First-principles data

H interstitial near the interfaces of HfO2 on SiO2 on Si(110), 1.7 Å into the amorphous SiO2 from interface 4, the lower (110) face of Si against SiO2, bonded to 1 O at charge +1, bonded to 2 Hf at charge -1 by DFT-HSE06 (remark: one site in one model; the H stays a proton, with its electrons on the stack's own atoms; a charge may be bound only by the small cell; its depth differs with its charge; this method missed its lab check) -> effective U for charge state 0 -1.17 eV
N on O's site in amorphous In-Ga oxide (In:Ga = 3:1), at an O site originally bonded to In at 2.15 Å, In at 2.16 Å, In at 2.17 Å, In at 2.21 Å by DFT-HSE06 (remark: a learned potential made the glass; not checked against measurements, and a related check on crystals missed; a single hole may be bound too weakly; one site in one model; includes a lasting rearrangement of the glass) -> correlation energy U including structural relaxation -0.30 eV
undercoordinated Si atom with three Si neighbours near the interface of a ZrO2/SiO2 stack on Si(001), 0.6 Å into the Si from interface 1, the upper (001) face of Si against SiO2 by DFT-r2SCAN (remark: one site in one model; the same calculation in HSE06 failed its lab check) -> effective U for charge state 0 0.71 eV
O interstitial in 4:1:1 (In:Ga:Zn) amorphous In-Ga-Zn oxide, at a site where it rests at charge 0 as a peroxide ion, with O bonded to In at 2.22 Å, In at 2.30 Å, In at 2.30 Å, and O bonded to In at 2.16 Å, In at 2.17 Å by HISS (remark: a learned potential made the glass; not checked against measurements, and a related check on crystals missed; a single hole may be bound too weakly; one site in one model; includes a lasting rearrangement of the glass) -> correlation energy U including structural relaxation -1.02 eV
SiO2 on Si0.75Ge0.25(110) strained to Si, Si dangling bond (backed by three Si, a centre of the Pb family) near the interface, 0.8 Å into the Si0.75Ge0.25 from interface 2 by DFT-r2SCAN (remark: one site in one model; the same calculation in HSE06 failed its lab check on Si and SiC) -> effective U for charge state 0 0.86 eV
single N-for-O substitution in an amorphous oxide with cation composition In:Ga:Zn = 2:1:1, at an O site originally bonded to Ga at 1.84 Å, Zn at 1.86 Å, In at 2.14 Å by DFT-HSE06 (remark: a learned potential made the glass; not checked against measurements, and a related check on crystals missed; a single hole may be bound too weakly; one site in one model; includes a lasting rearrangement of the glass) -> correlation energy U including structural relaxation -0.80 eV
oxygen interstitial (O_i) in amorphous In-Zn oxide with In:Zn = 1:1, at a site where it rests at charge 0 as a peroxide ion, with O bonded to Zn at 1.97 Å, In at 2.33 Å, In at 2.40 Å, and O bonded to In at 2.17 Å, Zn at 2.35 Å, In at 2.38 Å by HISS (remark: a learned potential made the glass; not checked against measurements, and a related check on crystals missed; a single hole may be bound too weakly; one site in one model) -> correlation energy U including structural relaxation -1.05 eV
H_i near the a-HfO2/a-SiO2 interface, 0.8 Å into the amorphous SiO2 from interface 1, bonded to 1 O at charge +1, bonded to 1 Hf at charge -1 by DFT-r2SCAN (remark: one site in one model; includes a wider rearrangement of the stack; the H stays a proton, with its electrons on the stack's own atoms; not converged with the cell's size; the same calculation in HSE06 missed its lab check) -> effective U for charge state 0 -2.51 eV
O2 interstitial in amorphous InGaZnO4 with a low mass density of 5.24 g cm⁻³, at a site beside a void where it rests at charge 0 as a triplet O2 molecule, with O bonded to no metal, and O bonded to Zn at 2.40 Å by DFT-HSE06 (remark: a learned potential made the glass; not checked against measurements, and a related check on crystals missed; one site in one model) -> correlation energy U including structural relaxation 0.36 eV
interstitial O in amorphous In-Ga-Zn oxide (In:Ga:Zn = 3:1:1), at a site where it rests at charge 0 as a peroxide ion, with O bonded to Zn at 1.97 Å, Ga at 2.04 Å, and O bonded to In at 2.09 Å, In at 2.19 Å by HSE06 (relaxed in HSE06) (remark: a learned potential made the glass; not checked against measurements, and a related check on crystals missed; one site in one model) -> correlation energy U including structural relaxation -1.46 eV
O vacancy in the vicinity of the a-InGa3Zn2O8/a-Al2O3 interface, 0.4 Å into the amorphous Al2O3 from interface 2, at a site bonded to 2 Al + 1 Ga + 1 In by TASK (remark: one site in one model; a nearby site is lower; a lower state of another sort isn't counted; includes a wider rearrangement of the stack; not converged with the cell's size; a lower structure may be missing; the same calculation in HSE06 missed its lab check) -> effective U for charge state +1 -1.46 eV
interstitial H near the interface of Al2O3 on GaN(0001), 0.6 Å into the amorphous Al2O3 from interface 1, the Ga face, (0001), of GaN against Al2O3, bonded to 1 O at charge +1, bonded to 1 Al at charge -1 by HISS (remark: one site in one model; its depth differs with its charge; the same calculation in HSE06 missed its lab check) -> effective U for charge state 0 -4.01 eV
H interstitial near the nitrided SiO2/4H-SiC interface on the polar (0001) and (000-1) faces, 1.0 Å into the 4H-SiC from interface 1, the Si face, (0001), of 4H-SiC against nitrided SiO2, bonded to 1 C + 1 Si at charge +1, bonded to 2 Si at charge -1 by DFT-r2SCAN (remark: one site in one model; its depth differs with its charge; the same calculation in HSE06 missed its lab check) -> effective U for charge state 0 -0.39 eV
O vacancy in the interfacial region of orthorhombic Hf0.5Zr0.5O2(100) on amorphous SiO2, 5.7 Å into the orthorhombic Hf0.5Zr0.5O2 from interface 2, at a site bonded to 2 Hf + 1 Zr by DFT-HSE06 (remark: one site in one model; a nearby site is lower; a lower state of another sort isn't counted; this method missed its lab check) -> effective U for charge state 0 1.07 eV
interstitial O2 molecule in a-GaZnO with Ga:Zn = 1:1, at a site beside a void where it rests at charge 0 as a triplet O2 molecule, with O bonded to no metal, and O bonded to no metal by HSE06 (relaxed in HSE06) (remark: a learned potential made the glass; not checked against measurements, and a related check on crystals missed; one site in one model) -> correlation energy U including structural relaxation 0.16 eV
Si vacancy near the SiO2/Si(110) interface, 6.7 Å into the Si from interface 1, at a site bonded to 4 Si by TASK (remark: one site in one model; the same calculation in HSE06 missed its lab check) -> effective U for charge state 0 0.72 eV
N vacancy near the interface of pseudomorphic Al0.25Ga0.75N on GaN(0001), 1.0 Å into the Al0.25Ga0.75N from interface 1, the Ga face, (0001), of GaN against Al0.25Ga0.75N, at a site bonded to 4 Ga by DFT-HSE06 (remark: one site in one model; this method missed its lab check) -> effective U for charge state +2 -0.09 eV, effective U for charge state +1 2.71 eV, effective U for charge state 0 0.06 eV
O interstitial in 3:2:1 (In:Ga:Zn) amorphous In-Ga-Zn oxide, at a site where it rests at charge 0 as a peroxide ion, with O bonded to Ga at 1.86 Å, In at 2.18 Å, and O bonded to Ga at 2.16 Å, In at 2.17 Å by DFT-r2SCAN (remark: a learned potential made the glass; not checked against measurements, and a related check on crystals missed; a single hole may be bound too weakly; one site in one model; includes a lasting rearrangement of the glass) -> correlation energy U including structural relaxation -0.34 eV
interstitial hydrogen near the interfaces of Si3N4 with the two polar faces of GaN, 5.4 Å into the GaN from interface 2, the N face, (000-1), of GaN against Si3N4, bonded to 1 Ga + 1 N at charge +1, bonded to 3 Ga at charge -1 by HISS (remark: one site in one model; the H stays a proton, with its electrons on the stack's own atoms; the same calculation in HSE06 missed its lab check) -> effective U for charge state 0 -1.51 eV
O vacancy near the interface of a Hf0.5Zr0.5O2 and SiO2 bilayer on Si(001), Hf0.5Zr0.5O2 outermost, 0.1 Å into the amorphous Hf0.5Zr0.5O2 from interface 3, the second interface of SiO2 with Hf0.5Zr0.5O2, at a site bonded to 1 Si + 1 Zr by TASK (remark: one site in one model; a lower structure may be missing; the same calculation in HSE06 missed its lab check) -> effective U for charge state +1 -1.67 eV
O-O dimer formed by self-trapped holes (peroxide, defect charge +2) in an amorphous oxide with cation ratio In:Ga:Zn = 3:1:2, on atoms within a few Å of an O site at the top of the valence band, originally bonded to Zn at 1.95 Å, Zn at 2.00 Å, In at 2.08 Å, Zn at 2.39 Å by HSE06 (relaxed in HSE06) (remark: a learned potential made the glass; not checked against measurements, and a related check on crystals missed; one site in one model) -> correlation energy U including structural relaxation -1.24 eV
holes self-trapped as a peroxide in the +2 charge state in amorphous gallium zinc oxide (Ga:Zn atomic ratio 5:1), on atoms within a few Å of an O site at the top of the valence band, originally bonded to Zn at 1.89 Å, Ga at 1.90 Å, Zn at 1.95 Å by DD-PBE0 (remark: a learned potential made the glass; not checked against measurements, and a related check on crystals missed; a single hole may be bound too weakly; one site in one model) -> correlation energy U including structural relaxation -0.78 eV
single N-for-O substitution in an amorphous oxide with cation composition In:Ga:Zn = 2:3:1, at an O site originally bonded to Ga at 1.83 Å, In at 2.01 Å, In at 2.33 Å by DFT-HSE06 (remark: a learned potential made the glass; not checked against measurements, and a related check on crystals missed; a single hole may be bound too weakly; one site in one model) -> correlation energy U including structural relaxation 0.29 eV
amorphous indium zinc oxide (2:1 In:Zn) with one O replaced by N, at an O site originally bonded to Zn at 1.90 Å, In at 2.05 Å, In at 2.08 Å by DFT-HSE06 (remark: a learned potential made the glass; not checked against measurements, and a related check on crystals missed; a single hole may be bound too weakly; one site in one model; includes a lasting rearrangement of the glass) -> correlation energy U including structural relaxation -0.29 eV
N occupying the oxygen site in a-Ga2O3, at an O site originally bonded to Ga at 1.82 Å, Ga at 1.91 Å, Ga at 1.95 Å by HISS (remark: a learned potential made the glass; not checked against measurements, and a related check on crystals missed; a single hole may be bound too weakly; one site in one model) -> correlation energy U including structural relaxation 0.51 eV
N-vacancy defect near the interface between Si3N4 and Si(001), 0.3 Å into the amorphous Si3N4 from interface 1, at a site bonded to 3 Si by TASK (remark: one site in one model; a nearby site is lower; a lower state of another sort isn't counted; the carrier is trapped on other atoms nearby; the defect moves or rebonds away from this site; not converged with the cell's size; the same calculation in HSE06 missed its lab check) -> effective U for charge state 0 0.66 eV
O vacancy in the vicinity of the a-In3GaZn2O8/a-Al2O3 interface, 2.3 Å into the amorphous In3GaZn2O8 from interface 1, at a site bonded to 2 Ga + 1 Zn by DFT-HSE06 (remark: one site in one model; includes a wider rearrangement of the stack; not converged with the cell's size; a lower structure may be missing; this method missed its lab check) -> effective U for charge state +1 -1.51 eV
amorphous gallium zinc oxide (1:2 Ga:Zn) with one O replaced by N, at an O site originally bonded to Ga at 1.83 Å, Ga at 1.85 Å, Zn at 1.99 Å by HSE06 (relaxed in HSE06) (remark: a learned potential made the glass; not checked against measurements, and a related check on crystals missed; one site in one model) -> correlation energy U including structural relaxation 0.08 eV
O interstitial in 2:1:2 (In:Ga:Zn) amorphous In-Ga-Zn oxide, at a site where it rests at charge 0 as a peroxide ion, with O bonded to Zn at 1.95 Å, In at 2.14 Å, and O bonded to In at 2.17 Å, In at 2.34 Å by HISS (remark: a learned potential made the glass; not checked against measurements, and a related check on crystals missed; a single hole may be bound too weakly; one site in one model) -> correlation energy U including structural relaxation -1.06 eV
N occupying the oxygen site in a-In2O3, mean over sites by HSE06 (relaxed in HSE06) (remark: a learned potential made the glass; not checked against measurements, and a related check on crystals missed) -> correlation energy U including structural relaxation -0.18 eV
interstitial O in amorphous In-Ga oxide (In:Ga = 1:5), at a site where it rests at charge 0 as a peroxide ion, with O bonded to Ga at 1.88 Å, Ga at 1.96 Å, and O bonded to Ga at 1.87 Å by HSE06 (relaxed in HSE06) (remark: a learned potential made the glass; not checked against measurements, and a related check on crystals missed; one site in one model) -> correlation energy U including structural relaxation -0.79 eV
an O vacancy near the interface of amorphous HfO2 on amorphous In3GaZn2O8, 2.8 Å into the amorphous In3GaZn2O8 from interface 2, at a site bonded to 3 In + 1 Zn by HISS (remark: one site in one model; a lower structure may be missing; the same calculation in HSE06 missed its lab check) -> effective U for charge state +1 -0.18 eV